{"compound": "CuIr", "space_group": "P6̄m2", "method": "r²SCAN", "calculated electronic band gap [eV]": 0.0}
{"compound": "ZnMg₂O₃", "space_group": "I4/mmm", "system": "biaxially strained by +2.25% in the (001) plane", "method": "GGA-PBEsol", "cell parameter a [angstrom]": 3.064, "unit-cell edge length c [angstrom]": 12.47, "ρ_calc [g/cm3]": 4.596, "mean nearest-neighbour distance [angstrom]": 2.073, "shortest bond length from O to its first coordination sphere [angstrom]": 2.059, "longest center-to-vertex distance in the O coordination polyhedron [angstrom]": 2.167}
{"compound": "CuIrTa₂", "space_group": "I4/mmm", "method": "r²SCAN", "remark": "without LO-TO splitting", "highest optical phonon frequency at Γ [1/cm]": 212}
{"compound": "RuAl", "space_group": "P4/mmm", "system": "on the lattice of RuIr", "method": "GGA-PBEsol", "mean nearest-neighbour distance [angstrom]": 2.681, "average of the 12 shortest interatomic distances from the Al site [angstrom]": 2.684}